DFT results

formula; symmetry; case; method; first inflection point of the N K-edge with a full core hole [eV]; full-core-hole first-peak position in N 1s XAS [eV]; absorption cross-section at the first N K-edge peak with a full core hole [Mb]; position of the nitrogen K-edge absorption maximum in the full core-hole (FCH) approximation [eV]
orthorhombic ZnGaNOF₆; Pnma; element: N, hole: whole; r2SCAN, with a whole hole; 401.5; 401.9; 16.139; 401.9
orthorhombic NBrO₃; P2₁2₁2₁; element: N, hole: whole; r2SCAN, with a whole hole; 404.2; 404.6; 6.023; 404.6